DFT results

Ta3O6N (space group Cm), O vacancy, site 2a at 0.97 0 0.57, in the growth that favours it most by r²SCAN with HSE06 band edges (remark: further charges may be stable; By its imaginary polar vibration the perfect crystal would distort at 0 K, and these numbers are for the undistorted form) -> formation energy with Fermi level in mid gap -0.86 eV
RbYO2 (space group #166), Zr-on-Y substitution (Zr_Y), optimal growth conditions for forming the defect by r²SCAN with HSE06 band edges (remark: further charges may be stable) -> formation energy with Fermi level in mid gap -0.77 eV
ordered Mg0.25Hg0.75S (space group #215), Hg on the Mg site (Hg_Mg), optimal growth conditions for forming the defect by r²SCAN+rVV10 with HSE06 band edges (remark: further charges may be stable) -> formation energy with Fermi level in mid gap -0.05 eV
V2O3(SeO3)2 (space group #14), N-on-O substitution (N_O), Wyckoff 4e, fractional coordinates (0.06, 0.54, 0.84), defect formation energy minimized over allowed chemical potentials by r²SCAN+rVV10 with HSE06 band edges (remark: further charges may be stable) -> formation energy with Fermi level in mid gap 3.86 eV